First-principles data

crystal	space group	system	method	calculated band gap [eV]
CsAcTeSe	R3m	+1% uniaxial strain along [11-20], other dimensions held	HSE06	2.77
Ta₂W₄Nb	R3̄m, #166	-	optB86b-vdW	0.00